Calculated properties

Formula; Symmetry; System; Method; Remark; Result; observed
monoclinic Lu2O4; C2/m; -; hybrid DFT (HSE06); -; "computed direct band gap 5.96 eV; computed band-gap energy (incl. SOC) 5.90 eV"; -
Sr4Zr3O10; Pbca; -; hybrid DFT (HSE06); -; "computed direct band gap 5.36 eV; computed band-gap energy (incl. SOC) 5.30 eV"; -
monoclinic Li3PaS4; P2/c; thorium at the protactinium position (Th_Pa); r2SCAN, against HSE06's band edges; -; "peak emission energy Eem of the defect 1.52 eV; classical barrier for nonradiative carrier capture 0.78 eV"; -
orthorhombic MnS4Sb2; Pnma; -; r2SCAN+rVV10; -; "density 4.53 g/cm³; energy above the lowest-energy combination of other phases 1 meV per atom; cohesive energy of the solid 3.59 eV atom⁻¹"; density = 4.512 g/cm³ (single crystal, 295 K, X-ray density, single-crystal X-ray diffraction)
tetragonal AcBiOTe2; P4/nmm; -; optB86b-vdW; -; computed band gap 0.46 eV; -
HfSnO4; Cmmm; -; r2SCAN+rVV10; -; "density 8.15 g/cm³; energy above the lowest-energy combination of other phases 34 meV per atom; cohesive energy of the solid 6.46 eV atom⁻¹"; -
cubic Mg2PRh3; P4132; non-spin-polarized; DFT (r2SCAN); -; "density 7.24 g/cm³; cohesive energy of the solid 4.57 eV atom⁻¹; DOS(EF) 0.135 per eV per atom"; -
monoclinic Rh3Te4; C2/m; -; r2SCAN+rVV10; -; ΔHf -0.43 eV atom⁻¹; -
Sc5Ge2; C2/c; -; r2SCAN+rVV10; the magnetic order is undecided; "largest local moment 0.29 μB; Js 0.00 T; absolute value of the spin polarization at EF 0.00 %; energetic preference for ferromagnetism over the lowest-lying alternative ordering -3 meV per magnetic atom"; -
(021) monoclinic In7La24O48Y surface; Cm; -; DFT (r2SCAN); -; E_surf 0.80 J/m2; -
SrCu5Al7; Imm2; -; DFT (r2SCAN); -; net spin moment 0.00 μ_B/atom; -
hexagonal yttrium indium oxide; P63cm; -; G0W0 with the Bethe-Salpeter equation (from r2SCAN); -; "lowest direct exciton energy (G0W0+BSE) 4.01 eV; computed exciton binding energy included in the optical gap 0.33 eV"; -
tetragonal Co2Ga4Mn; P4/mmm; -; DFT (r2SCAN); -; average volume per atom 13.7 Å³ per atom; -
monoclinic Ag16Cd7Ge8NbSe24Te8; Cm; -; r2SCAN+rVV10; -; average volume per atom 27.3 Å³ per atom; -
tetragonal Ag16Al8BiGa7Se32; I-4; wavelength: 800, thickness: 1000, diameter: 30, bias: 2, gap: own, bands: semilocal; HSEsol, with r2SCAN's spin-orbit correction; -; computed photodiode Eg 1.38 eV; -
V5SiC2; I4/mcm; dilute Zr solute; DFT (r2SCAN); -; "dissolution energy of zirconium 0.69 eV; dissolution energy of zirconium at saturation 1.59 eV; volume change per Zr solute atom 8.5 Å^3"; -